Computed values

Al3AgPt4Y2 (P-4m2, tetragonal)
functional: r²SCAN
mean density of states in a window of roughly ±0.4 eV centred on E_F: 0.435 states/eV per atom

Au4RhBa8 (R-3m, rhombohedral), neutral rhodium on the gold site (site 1 of 2), supercell size: 26 atoms
functional: r²SCAN
mean density of states in a window of roughly ±0.4 eV centred on E_F: 0.734 states/eV per atom

PtSn2NbTe7Se (Pm, monoclinic)
functional: rev-vdW-DF2
mean density of states in a window of roughly ±0.4 eV centred on E_F: 0.574 states/eV per atom

VWIr2 (P4/mmm), neutral Ir-on-V antisite, 32-atom cell
functional: HSE03
mean density of states in a window of roughly ±0.4 eV centred on E_F: 0.509 states/eV per atom

FeCo2PtN (P4/mmm)
functional: r²SCAN
mean density of states in a window of roughly ±0.4 eV centred on E_F: 0.568 states/eV per atom
spin polarization around the Fermi energy: -67.97 %
maximum local spin moment: 2.918 μB

A15 Nb3Ga (Pm-3n)
functional: HSE
mean density of states in a window of roughly ±0.4 eV centred on E_F: 0.930 states/eV per atom

Fe5Ge (P-3m1, trigonal), neutral iron on the germanium site, supercell size: 36 atoms
functional: r²SCAN+rVV10
mean density of states in a window of roughly ±0.4 eV centred on E_F: 0.527 states/eV per atom
spin polarization around the Fermi energy: -31.73 %
net spin magnetisation per cell: 80.58 μB
maximum local spin moment: 2.864 μB

AlPt2Y (R-3m, rhombohedral), neutral missing platinum atom, supercell size: 32 atoms
functional: HSE
mean density of states in a window of roughly ±0.4 eV centred on E_F: 0.400 states/eV per atom

Ni2CoRuSi8 (Fmmm, orthorhombic), copper dopant on a nickel site, sublattice concentration 1/4
functional: r²SCAN+SOC
mean density of states in a window of roughly ±0.4 eV centred on E_F: 0.244 states/eV per atom

Ni3RuLa2As4 (C222, orthorhombic), gallium dopant on an arsenic site (site 2 of 3), sublattice concentration 1/12
functional: r²SCAN
mean density of states in a window of roughly ±0.4 eV centred on E_F: 0.559 states/eV per atom

Mn3PtN (P-4m2), neutral O interstitial, 40-atom cell
functional: HSE
mean density of states in a window of roughly ±0.4 eV centred on E_F: 0.243 states/eV per atom
spin polarization around the Fermi energy: 2.53 %
net spin magnetisation per cell: 0.509 μB
maximum local spin moment: 3.855 μB

CuY2O4 (Cmce, orthorhombic)
functional: HISS
mean density of states in a window of roughly ±0.4 eV centred on E_F: 0.101 states/eV per atom